Within r²SCAN, Zr$_2$Cd (space group #139) is found to have a plasma frequency along the a axis of 4.3 eV and a ħω_p,c of 3.9 eV.